Simulation summary

formula & space group & theory & result \\
\hline
calcium ruthenium trioxide & R-3, rhombohedral & r2SCAN & conduction-band effective mass parallel to the ab plane 12 mₑ; effective electron mass in the c direction 41 mₑ \\
Cs3CaTc2O8 & P-3m1, trigonal & r2SCAN & net magnetization 0.12 T; Fermi-level spin polarization 100 % \\
Ba3Cr2PuO9 & P-3m1, trigonal & r2SCAN+U & principal EFG component V_zz at the Cr site -0.107 ×10²¹ V/m²; electric field gradient asymmetry η at the chromium nucleus 0.00; absolute value of eQV_zz/h at the chromium nucleus 0.387 MHz; maximum chromium nuclear quadrupole resonance (NQR) frequency 0.194 MHz \\
Ca2TiIr3 & P6_3/mmc, hexagonal & r2SCAN & mean interband ε″ (800–2500 nm) 32 \\
LaAu3Zn & Pnma, orthorhombic & r2SCAN & shortest Au–Zn distance 2.50 Å; nearest-neighbour Au–Au distance 2.70 Å; shortest La–Au distance 3.11 Å \\
CuZn2 & Pnma, orthorhombic & r2SCAN & position of the reflectivity dip 560 nm; reflectivity at the bottom of the spectral dip 32 % \\
Ca2AgZn3Al4 & P-4m2 & r2SCAN & principal EFG component V_zz at the Ca site 1.01 ×10²¹ V/m²; electric field gradient asymmetry η at the calcium nucleus 0.27; absolute value of eQV_zz/h at the calcium nucleus 0.997 MHz; maximum calcium nuclear quadrupole resonance (NQR) frequency 0.212 MHz; principal EFG component V_zz at the Ag site -2.42 ×10²¹ V/m²; electric field gradient asymmetry η at the silver nucleus 0.00 \\
KLi6BiO6 & R-3m, rhombohedral & r2SCAN & O 2p orbital occupancy per atom 5.3; VBM-referenced center of mass of the occupied O 2p partial DOS -1.40 eV \\
Na3MgPu2S6 & C2/m, monoclinic & r2SCAN & mean Bader effective charge Q_B of Na 0.86 e; mean Bader effective charge Q_B of Mg 1.71 e; mean Bader effective charge Q_B of Pu 1.92 e; mean Bader effective charge Q_B of S -1.36 e \\
TiRh3Al2 & P4/mmm, tetragonal & r2SCAN & average volume per atom 14 Å3/atom \\
Rb3DySc2Te6 & C2/m, monoclinic & r2SCAN+rVV10 & hole mass along the a-axis 0.34 mₑ; hole mass along the b-axis 0.34 mₑ; out-of-plane hole effective mass (⊥ ab) 2.9 mₑ \\
NH4VBr3 & P6_3, hexagonal & r2SCAN+U+rVV10 shifted to the HSE06 gap & ordinary-ray index of refraction at a wavelength of 589 nm 1.85; refractive index along the c axis at 589 nm 1.88 \\